First-principles data

Calculations on solid Hf(C17H29)(C7H7) (C17H29 has SMILES CC(C)(C)c1cc(C(C)(C)C)[c-](C(C)(C)C)c1, C7H7 has SMILES C1=CC=C[CH-]C=C1) (hypothetical molecular crystal built by substitution into the Zr analogue's structure, P21/c, 4 f.u. per primitive cell) with r2SCAN+rVV10//rev-vdW-DF2 (remark: the same calculation in rev-vdW-DF2 missed its lab check on differences between like compounds) yield a static sublimation energy (no vibrations) of 138.4 kJ/mol and a sublimation enthalpy at 298 K (estimated as the static energy minus 2RT) of 133.4 kJ/mol. With PBE0-D4//rev-vdW-DF2, we obtain for solid Fe(C7H3N2)(C5H5) (C7H3N2 has SMILES N#CC1=CC=CC1=C=[N-]) (molecular crystal, space group P21/m, 2 formula units per primitive cell) (remark: the same calculation in rev-vdW-DF2 missed its lab check on differences between like compounds) a static sublimation energy (no vibrations) of 108.3 kJ/mol, a sublimation enthalpy at 298 K of 102.6 kJ/mol and a D4 dispersion part of the static sublimation energy of 94.8 kJ/mol. With rev-vdW-DF2, we obtain for solid Fe(C5H4I)(C5H5) (C5H4I has SMILES Ic1cc[cH-]c1) (molecular crystal, space group Pc, 4 formula units per primitive cell) (remark: this method missed its lab check on differences between like compounds; this functional's sublimation energies depend on the pseudopotentials) a static sublimation energy (no vibrations) of 93.4 kJ/mol, a sublimation enthalpy at 298 K of 88.7 kJ/mol, an energy to separate the crystal into unrelaxed molecules of 94.2 kJ/mol and an energy change of a free molecule on relaxing from its shape in the crystal of -0.8 kJ/mol. With r2SCAN-D4//rev-vdW-DF2, we obtain for solid Fe(C6H4N)(C5H5) (C6H4N has SMILES [N-]=C=C1C=CC=C1) (molecular crystal, P212121, Z = 4 (primitive cell)) (remark: the same calculation in rev-vdW-DF2 missed its lab check on differences between like compounds) a static sublimation energy (no vibrations) of 93.9 kJ/mol, a sublimation enthalpy at 298 K of 88.3 kJ/mol and a D4 dispersion part of the static sublimation energy of 50.2 kJ/mol. Calculations on the sublimation 1/2 Os2(C5Me5)2H4(s) → OsC10H17(g) (molecular crystal, space group P2/c, Z = 2 in the primitive cell) with PBE0-D4//rev-vdW-DF2 (remark: the same calculation in rev-vdW-DF2 missed its lab check on differences between like compounds) yield a static sublimation energy (no vibrations) of 322.8 kJ/mol and a sublimation enthalpy at 298 K of 316.2 kJ/mol. Calculations on solid Ga(C9H16NO2)3 (C9H16NO2 has SMILES CCOCCN=C(C)C=C(C)[O-]) (molecular crystal, space group P21/c, Z = 4 in the primitive cell) with PBE0-D4//rev-vdW-DF2 (remark: the same calculation in rev-vdW-DF2 missed its lab check on differences between like compounds) yield a static sublimation energy (no vibrations) of 143.9 kJ/mol, a sublimation enthalpy at 298 K (estimated as the static energy minus 2RT) of 139.0 kJ/mol and a D4 dispersion part of the static sublimation energy of 163.6 kJ/mol. Calculations on solid Mn(C17H29)(C13H23) (C17H29 has SMILES CC(C)(C)c1cc(C(C)(C)C)[c-](C(C)(C)C)c1, C13H23 has SMILES C=C(C=C([CH2-])C(C)(C)C)C(C)(C)C) (molecular crystal, space group P21/c, Z = 4 in the primitive cell) with PBE0-D4//rev-vdW-DF2 (remark: the same calculation in rev-vdW-DF2 missed its lab check on differences between like compounds) yield a static sublimation energy (no vibrations) of 125.6 kJ/mol, a sublimation enthalpy at 298 K (estimated as the static energy minus 2RT) of 120.6 kJ/mol and a D4 dispersion part of the static sublimation energy of 159.4 kJ/mol. With PBE0-D4//rev-vdW-DF2, we obtain for solid Ce(C13H28N3)3 (C13H28N3 has SMILES CC(C)N=C([N-]C(C)C)N(C(C)C)C(C)C) (molecular crystal, space group P21/c, Z = 4 in the primitive cell) (remark: the same calculation in rev-vdW-DF2 missed its lab check on differences between like compounds) a static sublimation energy (no vibrations) of 143.0 kJ/mol, a sublimation enthalpy at 298 K (estimated as the static energy minus 2RT) of 138.0 kJ/mol and a D4 dispersion part of the static sublimation energy of 186.2 kJ/mol. With rev-vdW-DF2, we obtain for solid Pt(C12H27O4Si)(cod)(Me) (C12H27O4Si has SMILES CC(C)(C)O[Si]([O-])(OC(C)(C)C)OC(C)(C)C) (molecular crystal, space group P21/c, Z = 4 in the primitive cell) (remark: this method missed its lab check on differences between like compounds; this functional's sublimation energies depend on the pseudopotentials) a static sublimation energy (no vibrations) of 139.0 kJ/mol, a sublimation enthalpy at 298 K (estimated as the static energy minus 2RT) of 134.0 kJ/mol, an energy to separate the crystal into unrelaxed molecules of 152.4 kJ/mol and an energy change of a free molecule on relaxing from its shape in the crystal of -13.4 kJ/mol. Calculations on solid Y(C12H19N2)3 (C12H19N2 has SMILES CC(C)N=C(C#CC1CC1)[N-]C(C)C) (hypothetical molecular crystal isostructural with the Ho analogue, space group P1̄, 2 f.u. per primitive cell, ordered approximation to a disordered crystal) with r2SCAN-D4//rev-vdW-DF2 (remark: the same calculation in rev-vdW-DF2 missed its lab check on differences between like compounds) yield a static sublimation energy (no vibrations) of 176.4 kJ/mol, a sublimation enthalpy at 298 K (estimated as the static energy minus 2RT) of 171.4 kJ/mol and a D4 dispersion part of the static sublimation energy of 127.4 kJ/mol. Calculations on solid Gd(C5H4SiMe3)3 (C5H4SiMe3 has SMILES C[Si](C)(C)c1cc[cH-]c1) (molecular crystal, space group Pbca, 8 formula units per primitive cell) with PBE0-D4//rev-vdW-DF2 (remark: the same calculation in rev-vdW-DF2 missed its lab check on differences between like compounds) yield a static sublimation energy (no vibrations) of 134.0 kJ/mol, a sublimation enthalpy at 298 K (estimated as the static energy minus 2RT) of 129.0 kJ/mol and a D4 dispersion part of the static sublimation energy of 154.6 kJ/mol. With rev-vdW-DF2, we obtain for solid La(ptac)3(bipy) (hypothetical molecular crystal built by substitution into the Ce analogue's structure, P1̄, 2 f.u. per primitive cell) (remark: this method missed its lab check on differences between like compounds; this functional's sublimation energies depend on the pseudopotentials) a static sublimation energy (no vibrations) of 213.4 kJ/mol, a sublimation enthalpy at 298 K (estimated as the static energy minus 2RT) of 208.4 kJ/mol, an energy to separate the crystal into unrelaxed molecules of 230.1 kJ/mol and an energy change of a free molecule on relaxing from its shape in the crystal of -16.7 kJ/mol.